{"compound": "ZnCaSi", "space_group": "I41md", "method": "r²SCAN", "DOS within ~0.2 eV of EF [states/eV per atom]": 0.389, "unscreened plasma energy averaged over polarisation directions [eV]": 3.407, "ωp (basal plane) [eV]": 4.028, "Drude plasma energy ħω_p along the c axis [eV]": 1.540, "(ρλ)_avg over directions [10⁻¹⁶ Ω m²]": 22.52, "product of resistivity and electron mean free path in the ab plane [10⁻¹⁶ Ω m²]": 16.61}
{"compound": "CdLi2SiSe4", "space_group": "I-42m", "method": "HSE", "calculated band gap Eg [eV]": 2.82}
{"compound": "BaSr2BN3", "space_group": "P4/mmm", "method": "HSE", "mass density [g/cc]": 4.545, "avg. NN distance rNN [Å]": 2.017, "unit-cell edge length a [Å]": 3.947, "c lattice constant [Å]": 8.569, "mean distance between the barium site and the 6 closest atoms [Å]": 2.839}
{"compound": "wurtzite BeO", "system": "(10-10) biaxial strain, ε = +1%", "experimental value": "unstrained BeO (P63mc): thermal conductivity 210 W/(m K) (300 K), thermal conductivity 272 W/(m K) (ceramic, 300 K, 2% porosity); unstrained BeO (bromellite, P63mc): thermal conductivity 370 W/(m K) (in the basal plane)", "method": "GGA-PBEsol", "lowest zone-centre optic mode frequency (negative when imaginary) [cm⁻¹]": 319.4, "mean κ_lat (T = 300 K) [W/m-K]": 330.6, "κph(300 K) perpendicular to the c axis [W/m-K]": 333.9, "phonon thermal conductivity along the c-axis at room temperature [W/m-K]": 324.1, "isotropic average of the lattice thermal conductivity tensor at room temperature in the absence of isotopic disorder [W/m-K]": 337.7}
{"compound": "Cu2SiO4", "space_group": "I-42d", "system": "-0.8% biaxial strain in the (001) plane", "method": "HSE03", "remark": "doubtful", "calculated band gap Eg [eV]": 2.16}
{"compound": "MoPdNi2Ge2", "space_group": "P4mm", "method": "r²SCAN", "formation energy per atom [eV per atom]": -0.22}
{"compound": "CoMoF6", "space_group": "R-3", "method": "HSE", "remark": "not the ground state", "atomic volume [A^3/atom]": 14.7}
{"compound": "ordered Mo0.5W0.5SeTe", "space_group": "P-6m2", "method": "SOGGA", "remark": "doubtful", "hole eff. mass (directional harmonic avg.) [m_e]": 0.942}